Calculated properties

crystal  system  theory  remark  result
[MoF6]³⁻ trianion in the aqueous phase  octahedral, spin multiplicity 4  ωB97M-V/SMD//B3LYP-D4 with no outer waters  -  IAO-derived charge on the molybdenum atom 1.55 e; mean IAO ligand charge ⟨q(F)⟩ -0.76 e; Nα − Nβ on Mo 2.75
pristine anatase TiO2(101)  ordered monolayer of the alcohol C4H10O (R-OH → RO* + H*, R = butyl, H* on a surface anion)  optB88-vdW on rev-vdW-DF2 geometries  not checked against measurements; a small difference, which magnifies errors; at one density or more, protons moved, so the layer isn't quite the equation's product  reaction energy per additional molecule as coverage goes from 2.58 to 3.45 nm⁻² (negative if favourable) -1.4 eV; reaction energy per additional molecule as coverage goes from 3.45 to 5.17 nm⁻² (negative if favourable) -1.2 eV
hcp Ru (10-12)[1-210] symmetric tilt grain boundary containing Ag  solute concentration at the boundary of 1 atom/0.69 nm²  PBEsol  the same calculation in r2SCAN missed its lab check  energy change on moving the solute from a substitutional site in bulk Ru to the most stable segregation site -0.59 eV
gaseous Mo(NMe2)3⁻  triplet, anion of: tris(dimethylamido)molybdenum  ωB97M-V//ωB97X-D3(BJ)  the singlet is spin-contaminated, so the true gap is probably about twice this  S–T gap E_singlet − E_triplet (without ZPVE) 0.42 eV